Calculated properties

Calculations on a surface Ir atom (bonded to 9 Ir, and to C of the adsorbate; 1.1 Å below the adsorbate-free surface's top heavy atom) beside reacted CF (split into CO (with O from the slab, on Ir) and F (on Ir)) on Ir(111)-(2×2)-O (θ = 1/4, fcc sites) (coverage 0.98 per nm²) with r2SCAN on r2SCAN+rVV10 geometries (remark: other products may be lower) yield a Bader charge of Ir (ground state) of 0.10 e and a Bader charge of Ir (with the core hole, counting its charge) of -0.06 e.